{"formula": "thortveitite-type Cd₂As₂O₇", "case": "ε_biax = +1.5% in the (001) plane, all other strains zero", "xc": "PBE", "total energy per atom referenced to zero strain [meV/atom]": 3.367, "mean in-plane stress σ∥ (positive = tensile) [GPa]": 2.730}
{"formula": "Ir8 Nb2 Ta1 Ti1", "sg": "R3m", "xc": "LDA", "remark": "doubtful: it includes the strain energy of another functional's geometry", "ΔEf [eV/atom]": -0.23}
{"formula": "As2 Ni2 Tm1", "sg": "P3₂21", "xc": "PBE", "lattice parameter a [Å]": 6.623, "c [Å]": 6.961}
{"formula": "Hf1 Si3 Ti2", "sg": "Cmmm", "case": "pressure: 4 GPa", "xc": "PBE", "remark": "doubtful", "average DOS within approximately ±0.2 eV of the Fermi level [states/eV per atom]": 0.494}
{"formula": "ordered Zr₀.₅Ti₀.₅N", "sg": "C2/m", "xc": "LDA", "average DOS within approximately ±0.4 eV of the Fermi level [states/eV per atom]": 0.387}
{"formula": "Hg6S5Te", "sg": "P3m1", "xc": "Stillinger-Weber (force field)", "C44 [GPa]": 19.48, "ν_VRH": 0.352, "longitudinal wave speed cL in a polycrystal [km s⁻¹]": 3.405, "transverse sound velocity vt of the polycrystalline aggregate [km s⁻¹]": 1.629, "Debye temperature from elastic constants [K]": 183.4}
{"formula": "F6 O4 Pb1 Zr3", "sg": "Fm3̄m", "case": "ε_biax = +1.5% in the (001) plane, all other strains zero", "xc": "PBEsol", "mean in-plane stress σ∥ (positive = tensile) [GPa]": 5.324}
{"formula": "ZrN", "sg": "P63/mmc", "xc": "LDA", "average DOS within approximately ±0.2 eV of the Fermi level [states/eV per atom]": 0.366, "average electron speed at the Fermi level [10⁵ m/s]": 4.712}
{"formula": "InAl5P6", "sg": "Cm", "xc": "PET-OMat-S (machine-learned potential)", "arithmetic mean of the Voigt and Reuss shear moduli [GPa]": 43.56, "polycrystalline Young's modulus (Hill) [GPa]": 110.2, "ν_VRH": 0.265, "empirically estimated Vickers hardness [GPa]": 6.577, "longitudinal wave speed cL in a polycrystal [km s⁻¹]": 7.001, "transverse sound velocity vt of the polycrystalline aggregate [km s⁻¹]": 3.961}
{"formula": "Al3 O6 Sc1", "sg": "Cm", "xc": "PBEsol", "mean first-shell distance ⟨R⟩ for the Al site [Å]": 1.858}
{"formula": "C5 Ta1 W4", "sg": "P6̄m2", "case": "(0001)-plane biaxial strain: +3%", "xc": "SevenNet-l3i5 (machine-learned potential)", "V/N [Å³ per atom]": 11.2}
{"formula": "ordered In₀.₅Ga₀.₅Se", "sg": "P3m1", "xc": "PBE+D3(BJ)", "hole eff. mass (directional harmonic avg.) [m_0]": 0.164}
{"formula": "monoclinic HfO2", "sg": "P21/c", "case": "-1.5% uniaxial strain along [100]", "xc": "PBE", "total energy per atom referenced to zero strain [meV/atom]": 1.997, "uniaxial stress (tension positive) [GPa]": -3.400}
{"formula": "Ti1 W4", "sg": "C2/m", "xc": "PBEsol", "lattice parameter a [Å]": 12.92, "b-axis length [Å]": 4.443, "c [Å]": 2.746, "density ρ [g/cc]": 16.67, "⟨dNN⟩ [Å]": 2.706, "∠(a, c) of the conventional cell [deg]": 98.20}
{"formula": "fcc Al", "xc": "PBE+D3(BJ)", "bulk modulus [GPa]": 88, "measured": "bulk modulus = 72 GPa (approximate value)"}
{"formula": "Mg2PdZn", "sg": "P4/mmm", "case": "+1% uniaxial strain along [001], other dimensions held", "xc": "revPBE", "remark": "doubtful", "average electron speed at the Fermi level [10⁵ m/s]": 9.590}